Simulation summary

r2SCAN meta-GGA run on V_O + 2 F near the a-HfO2/a-InGaZn4O7 interface, 0.2 Å into the amorphous HfO2 from interface 1 (remark: one site in one model; the defect moves or rebonds away from this site; a lower structure may be missing; not checked against measurements) finished: binding energy of 2 F atoms relative to separate interstitials 4.1 Å into amorphous HfO2 (positive if bound), Fermi level at the amorphous InGaZn4O7 valence-band edge = -2.83 eV, binding energy (positive if bound) relative to 2 separate atoms of interstitial F 4.1 Å into the amorphous HfO2, Fermi level at mid-gap of amorphous InGaZn4O7 = -0.56 eV, binding energy of 2 F atoms relative to separate interstitials 4.1 Å into amorphous HfO2 (positive if bound), Fermi level at the amorphous InGaZn4O7 conduction-band edge = -0.56 eV